Computed values

When an antimony-for-zinc substitution in ZnSnO<sub>3</sub> (R3c) (substituted fraction x = 1/8) is calculated with MACE-MPA-0 (machine-learned potential), the substitution energy E<sub>sub</sub> is 2.0 eV.
We ran GGA-PBEsol on an aluminum-for-silicon substitution (site 6 of 6) in ordered Si<sub>0.5</sub>Ge<sub>0.5</sub> (P1) (substituted fraction x = 1/24) (remark: doubtful: it includes the strain energy of another functional's geometry) and found that its substitution energy E<sub>sub</sub> is 0.4 eV.